Calculated properties

Calculations on ScGe3 in Cmcm with DFT-HSE06 (remark: doubtful: it includes the strain energy of another functional's geometry) yield an E_f of -0.40 eV/atom.

With PET-MAD-S 1.6 (machine-learned potential), we obtain for La2Rh2PdGa3 in #38 a compression modulus of 85 GPa.

Calculations on tetragonal strontium tungsten oxide (under +3% shear between [001] and [100]) with mBJ yield a theoretical E_g of 5.39 eV.

With DFT (LDA), we obtain for MnGa2Al6 in #190 a N(E) within ~0.4 eV of E_F of 0.318 states/eV per atom.